Computed values

- Zn3SnSi2O9 (C2): PBEsol alloy formation enthalpy from the Amm2 parent compounds ZnSiO3 and ZnSnO3 -6.410 meV per atom